Calculated properties

Compound & Space group & Case & Theory & Result \\
\hline
Pb$_{3}$HfZr$_{2}$O$_{9}$ & P3m1 & Sn$_\text{Pb}$ (site 3 of 3), substitution level 1/9 & r²SCAN & lattice constant a 5.886 Å; lattice constant c 7.312 Å; mean distance from the doped site to its 3 nearest neighbours 2.204 Å; change in volume per atom 0.018 % \\
ZnVO$_{3}$ & Cmcm & (010) slab, 15.2-Å-thick slab & HSEsol & magnetic moment 0.20 μB per atom \\
SnSb2Te4 & R-3m & Nb substituting for Sn, 1 in 4 & TM & net spin moment of the cell 2.999 μB; largest spin moment on one atom 1.763 μB \\
Pt$_{3}$Ag & P-6m2 & Au$_\text{Ag}$, substitution level 1/9 & PBEsol & density of states within about 0.4 eV of the Fermi level 1.139 states/eV per atom \\
Ti$_{5}$C$_{4}$N & R-3m & P$_\text{C}$ (site 2 of 2), substitution level 1/16 & PBEsol & density of states within about 0.4 eV of the Fermi level 0.261 states/eV per atom \\
NbSn & Cmcm & (010) surface, 10.2 Å film & HSE06 & density of states within about 0.2 eV of the Fermi level 0.597 states/eV per atom \\
Ba$_{2}$TiNbO$_{6}$ & Fm-3m & - & r²SCAN & density of states within about 0.4 eV of the Fermi level 0.228 states/eV per atom \\
BaAuGe & P213 & Sb substituting for Ge, 1 in 8 & MS-B86bl & density of states within about 0.4 eV of the Fermi level 0.460 states/eV per atom \\